Computed values

Rb2ZrAt6 (No. 225) by r2SCAN + SOC -> valence-band spin splitting 0.00 meV, k-linear spin-splitting coefficient of the valence band 0.00 eV Å, conduction-band spin splitting 0.00 meV, conduction-band spin-splitting coefficient α 0.00 eV Å
C12H8ClN3OS (No. 2) by r2SCAN + SOC -> valence-band spin splitting 0.00 meV, k-linear spin-splitting coefficient of the valence band 0.00 eV Å, conduction-band spin splitting 0.00 meV, conduction-band spin-splitting coefficient α 0.00 eV Å